Computed values

With Boltzmann equation in r2SCAN+rVV10, we obtain for AgBi₄Te₇ (P-3m1, trigonal) (remark: relaxed again to a volume 8% larger than its try's) a share of the lattice thermal conductivity that is tunnelling between modes at 300 K by the Boltzmann equation in r2SCAN of 15.72 % and a mean width of the phonons, as a share of their frequency, at 300 K by the Boltzmann equation in r2SCAN of 3.50 %.
With Boltzmann equation in r2SCAN, we obtain for Ca₂InPN₄ (P2₁, monoclinic) a share of the lattice thermal conductivity that is tunnelling between modes at 300 K by the Boltzmann equation in r2SCAN of 3.19 %, a ratio of the best direction's lattice thermal conductivity to the worst's at 300 K by the Boltzmann equation in r2SCAN of 1.32, a lattice thermal conductivity in r2SCAN at 300 K in the worst direction of 6.22 W/(m K), a mean width of the phonons, as a share of their frequency, at 300 K by the Boltzmann equation in r2SCAN of 1.58 % and a mean lattice thermal conductivity at 300 K by the Boltzmann equation in r2SCAN of 7.11 W/(m K).
With Boltzmann equation in r2SCAN, we obtain for Zn₃BeS₄ (R3m, rhombohedral) a share of the lattice thermal conductivity that is tunnelling between modes at 300 K by the Boltzmann equation in r2SCAN of 1.81 %, a ratio of the best direction's lattice thermal conductivity to the worst's at 300 K by the Boltzmann equation in r2SCAN of 1.14, a lattice thermal conductivity in its worst direction at 300 K by the Boltzmann equation in r2SCAN of 16.86 W/(m K), a mean width of the phonons, as a share of their frequency, at 300 K by the Boltzmann equation in r2SCAN of 1.16 % and a mean lattice thermal conductivity in r2SCAN at 300 K of 18.5 W/(m K).
With Boltzmann equation in r2SCAN, we obtain for Ba3Lu4O9 (R3) a share of the lattice thermal conductivity that is tunnelling between modes at 300 K by the Boltzmann equation in r2SCAN of 33.68 %, a ratio of the best direction's lattice thermal conductivity to the worst's at 300 K by the Boltzmann equation in r2SCAN of 1.10, a lattice thermal conductivity in its worst direction at 300 K by the Boltzmann equation in r2SCAN of 1.48 W/(m K), a mean width of the phonons, as a share of their frequency, at 300 K by the Boltzmann equation in r2SCAN of 5.90 % and a mean lattice thermal conductivity in r2SCAN at 300 K of 1.53 W/(m K).
Calculations on La₃AlO₆ (Cmc2₁, orthorhombic) with Boltzmann equation in r2SCAN yield a share of the lattice thermal conductivity that is tunnelling between modes at 300 K by the Boltzmann equation in r2SCAN of 12.46 %, a ratio of the lattice thermal conductivity in r2SCAN at 300 K in the best direction to that in the worst of 1.79, a lattice thermal conductivity in r2SCAN at 300 K in the worst direction of 2.29 W/(m K), a mean width of the phonons, as a share of their frequency, in r2SCAN at 300 K of 2.5 % and a mean lattice thermal conductivity at 300 K by the Boltzmann equation in r2SCAN of 3.10 W/(m K).
Calculations on Mn₃FeS₆ (R-3, rhombohedral) with Boltzmann equation in r2SCAN yield a share of the lattice thermal conductivity that is tunnelling between modes at 300 K by the Boltzmann equation in r2SCAN of 17.41 % and a mean width of the phonons, as a share of their frequency, in r2SCAN at 300 K of 5.2 %.
With Boltzmann equation in r2SCAN, we obtain for BaCa₂MgSi₂O₈ (P-3, trigonal) a share of the lattice thermal conductivity that is tunnelling between modes at 300 K by the Boltzmann equation in r2SCAN of 12.61 %, a ratio of the best direction's lattice thermal conductivity to the worst's at 300 K by the Boltzmann equation in r2SCAN of 1.20, a lattice thermal conductivity in its worst direction at 300 K by the Boltzmann equation in r2SCAN of 3.19 W/(m K), a mean width of the phonons, as a share of their frequency, at 300 K by the Boltzmann equation in r2SCAN of 2.18 % and a mean lattice thermal conductivity in r2SCAN at 300 K of 3.39 W/(m K).
With Boltzmann equation in r2SCAN, we obtain for CuIn2AsS2 (I-4m2) a share of the lattice thermal conductivity that is tunnelling between modes at 300 K by the Boltzmann equation in r2SCAN of 1.44 % and a mean width of the phonons, as a share of their frequency, at 300 K by the Boltzmann equation in r2SCAN of 2.40 %.